## Cs4Sb2O5 (No. 8), neutral Cs vacancy (site 4 of 4), vs. pure elements, 44 atoms/cell
AM05 results
remark: doubtful: it includes the strain energy of another functional's geometry
formation enthalpy: 3.5 eV

## Ca3Pd2Sn3 (C2/m), (010) surface, 4.6 Å film
AM05 results
electron work function: 2.9 eV

## TiRuIr2O8 (No. 44)
MACE-MPA-0 (machine-learned potential) results
isotropic shear modulus μ (Hill approximation): 69.86 GPa
VRH-averaged elastic modulus E: 191.2 GPa
highest phonon frequency at q = 0 for the cell used in the calculation: 678.9 cm⁻¹
alloy formation enthalpy from the I41md parent compounds RuIrO4 and TiIrO4: 27.32 meV atom⁻¹
ν_VRH: 0.368
polycrystalline P-wave velocity: 6.340 km/s

## MgScZnIn (110) surface (No. 216), 7.2 Å thin film
HSE06 results
electron work function: 4.1 eV

## ZrTi2SnS8 (No. 156)
DD-r2SCANH results
theoretical largest eigenvalue gap in the neighborhood of the Fermi level: 1.130 eV
theoretical energy gap between occupied and unoccupied states: 1.130 eV

## W2AlGe3 (Amm2)
PBEsol results
bulk modulus B0: 189 GPa

## Ir3Zn2 (R-3m), (10-11) surface, 7.1 Å film
optB88-vdW results
theoretical electronic band gap: 0.0 eV

## Tl2Cu2HfS4 (C2/m), (010) surface, 3.7 Å film
r2SCAN results
electron affinity (EA): 4.2 eV

## Cd2Zn8Se7STe2 (C2)
PBEsol results
formation enthalpy: -0.6 eV per atom

## Co6Fe3AlIn2 (No. 71)
r2SCAN results
bulk modulus B0: 170 GPa

## Li2HPS4 (No. 1)
LDA results
effective mass of electrons: 1.32 m_e

## Y4CNO2 (No. 139), neutral Y vacancy (next to 1 C, 1 N and 4 O), 32-atom supercell
r2SCAN results
mean outward NN displacement Δr around the defect: 0.188 Å
maximum host-atom displacement: 0.223 Å

## Ta3W2C5 (No. 71)
HSE06 results
near-Fermi-level density of states (DOS, window half-width ≈ 0.2 eV): 0.305 states/eV per atom

## CaPb2Te3 (010) surface (No. 71), 9.6 Å thin film
r2SCAN results
theoretical direct band gap: 1.618 eV

## FeCoNi4 (110) surface (No. 25), 6.0 Å thin film
HISS results
net spin moment: 1.4 Bohr magnetons per atom

## TaWMo, (100) film, about 13 Å thick, with Co for the outermost Mo
PBEsol results
near-Fermi-level density of states (DOS, window half-width ≈ 0.2 eV): 0.878 states/eV per atom